Task: estimate the G0W0@r2SCAN result for Al3 As4 Ga1 Ge4 O24 (space group Cmm2, orthorhombic).
Answer: calculated band gap by G0W0 4.62 eV

Q: What does G0W0@r2SCAN give for Al3 La1 O6 (space group C2/c, monoclinic)?
A: The calculated band gap by G0W0 is 6.89 eV.

Q: What does G0W0@r2SCAN give for Ge1 Li1 Se2 (space group P21/c, monoclinic) (against: water)?
A: The calculated band gap by G0W0 is 2.73 eV.
In the lab, Ge1 Li1 Se2 (triclinic) shows a band gap of 2.08 eV.

Task: estimate the G0W0@r2SCAN result for Cs12 F16 Hf1 Si1 Te2 (space group P-3m1, trigonal).
Answer: calculated band gap by G0W0 4.87 eV

Q: What does G0W0@r2SCAN give for In1 O3 P1 (space group P21, monoclinic)?
A: The calculated band gap by G0W0 is 4.33 eV.

Q: What does G0W0@r2SCAN give for In2Ga2V2O11 (space group P321)?
A: The calculated band gap by G0W0 is 5.10 eV.

Task: estimate the G0W0@r2SCAN result for O22 P6 Pt1 Sb2 (space group R-3, rhombohedral).
Answer: calculated band gap by G0W0 3.82 eV

Task: estimate the G0W0@r2SCAN result for Bi2 Ca1 Na6 O10 Sr1 (space group C2, monoclinic) (against: water).
Answer: calculated band gap by G0W0 3.57 eV